At the r²SCAN-L level, Ti2CoIr3 (R-3m, rhombohedral) (remark: doubtful: it includes the strain energy of another functional's geometry) shows a ΔE_mix vs. Fd-3m TiCo2 and Fd-3m TiIr2 of -70.31 meV/atom.